Calculated properties

| formula | symmetry | case | method | remark | emission linewidth at 0 K for hole capture by the -2 charge state [eV] |
|---|---|---|---|---|---|
| monoclinic HfO2 | P21/c | La-H pair (La_Hf–H_i), total spin moment of 1 μB in the -1 charge state and 0 μB in the -2 charge state, with a metastable structure in the -1 charge state | DD-r2SCAN | one charge is never the lowest (negative U); the host also self-traps holes; such values missed their lab check | 0.50 |